We ran r2SCAN on Hf4CTe5 [C2/m] and found that its calculated band gap is 0.00 eV.